With PBEsol, we obtain for orthorhombic Ga2 Ta3 Zr1(110) [Fmm2] (8.9 Å film) an average DOS within approximately ±0.2 eV of the Fermi level of 0.803 states/eV per atom.
Calculations on tetragonal Pd1 Sb2 Ti5(100) [I4/mcm] (10.4 Å film) with PBEsol yield an average DOS within approximately ±0.2 eV of the Fermi level of 1.284 states/eV per atom.
With r2SCAN+SOC, we obtain for tetragonal Ga2 La1 Zr2(100) [I4/mmm] (4.3 Å film) an average DOS within approximately ±0.2 eV of the Fermi level of 1.615 states/eV per atom.
Calculations on the (110) surface of Ba3O2 [I41md] (8.2 Å film) with r2SCAN yield an average DOS within approximately ±0.2 eV of the Fermi level of 0.530 states/eV per atom.
With r2SCAN, we obtain for orthorhombic Al6 Ni5 Pt1(010) [Cmmm] (18.5 Å film) an average DOS within approximately ±0.2 eV of the Fermi level of 0.427 states/eV per atom.
With r2SCAN, we obtain for monoclinic Al2 La2 Pd1(001) [C2/m] (9.2 Å film) an average DOS within approximately ±0.2 eV of the Fermi level of 0.973 states/eV per atom.
With r2SCAN+rVV10, we obtain for orthorhombic Ni1 P1 Ta1(100) [Pnma] (6.0 Å film) an average DOS within approximately ±0.2 eV of the Fermi level of 0.702 states/eV per atom.
Calculations on tetragonal In4 Pd5 Zr1(110) [P4/mmm] (9.4 Å film) with PBEsol (remark: doubtful) yield an average DOS within approximately ±0.2 eV of the Fermi level of 0.454 states/eV per atom.
With r2SCAN, we obtain for tetragonal Ge2 Pd2 Th1(100) [I4/mmm] (6.4 Å film) an average DOS within approximately ±0.2 eV of the Fermi level of 0.593 states/eV per atom.
With PBEsol, we obtain for tetragonal Al3 Nb1 Pd2 [P4/mmm] an average DOS within approximately ±0.2 eV of the Fermi level of 0.334 states/eV per atom, a Hill shear modulus of 59.61 GPa, a polycrystalline Young's modulus (Hill) of 159.6 GPa, an elastic constant C11 of 247.4 GPa, an elastic constant C12 of 103.4 GPa and an elastic constant C13 of 150.6 GPa.
With LDA, we obtain for rhombohedral Al4 Ni1 Pt2 [R-3m] an average DOS within approximately ±0.2 eV of the Fermi level of 0.398 states/eV per atom.
With PBEsol, we obtain for hexagonal Ga1 Pt2 Y1(11-20) [P63/mmc] (10.8 Å film) an average DOS within approximately ±0.2 eV of the Fermi level of 0.456 states/eV per atom.